DFT results

When neutral Cu in an interstitial position in ordered MgSe0.25Te0.75 in Cm (pure-element reservoirs, 32-atom supercell) is calculated with SCAN (remark: doubtful: it includes the strain energy of another functional's geometry), the formation energy E_f is 2.20 eV.
We ran DFT (PBEsol) on ordered Ga0.5Al0.5Sb0.25As0.75 in Fmm2 and found that its electron effective mass is 0.13 m_0.
We ran TPSS on ordered Hf0.25Ti0.75O2 in Immm and found that its cell volume per atom is 11.1 Å³ per atom.
When a P dopant on a C site (4-fold site) in Al3C3In in P-6m2 (substituted fraction x = 1/12) is calculated with SCAN, the DOS near E_F (about ±0.4 eV) is 0.195 states/eV per atom.